Computed values

Q: What does r2SCAN+rVV10 give for the rhombohedral CdIn₄As₄Se (011̄20) surface (R3m)?
A: The electron affinity at the semilocal level is 4.97 eV and the semi-local DFT ionization potential (IP) is 5.10 eV.

Q: What does r2SCAN give for cubic Ho₂CdS₄ (Fd3̄m)?
A: The shear modulus μ is 25 GPa and the Young's modulus E is 67 GPa.

Q: What does r2SCAN give for tetragonal Li₂SmAu₃ (P4/mmm)?
A: The weighted surface energy γ̄ (Wulff shape) is 0.79 J/m², the equilibrium crystal shape (ECS) flatness is 1, the elongation of the Wulff polyhedron is 1.06, the Wadell sphericity of the Wulff polyhedron is 0.96 and the formation energy of a 5-nanometer particle is -0.521 eV per atom.

Q: What does r2SCAN give for the (130) surface of Ta3Os2 (Cmm2)?
A: The E_surf is 3.1 J/m².

Q: What does r2SCAN give for a neutral Zn vacancy in HgZn3Te4 (Pmn21) (Zn-rich)?
A: The defect formation enthalpy ΔHf is 2.2 eV.

Task: estimate the r2SCAN+U result for cubic GdVF₆ (Fm3̄m) (remark: the magnetic order is undecided).
Answer: magnetization M 0.6 μB per atom

Q: What does r2SCAN give for Ti2CuGa (P4/mmm)?
A: The mass density is 6.37 g/cc, the decomposition energy (negative if stable) is 28 meV atom⁻¹, the cohesive energy is 4.37 eV per atom and the density of states at the Fermi energy is 0.51 per eV per atom.

Task: estimate the HSE06 result for tetragonal Tl₂HgSnSe₄ (I4̄2m).
Answer: formation energy from the elements -0.4 eV per atom